When ordered SnSe<sub>0.5</sub>Te<sub>1.5</sub> (P3m1, #156) is calculated with rev-vdW-DF2, the DOS near E<sub>F</sub> (about ±0.2 eV) is 0.599 states/eV per atom.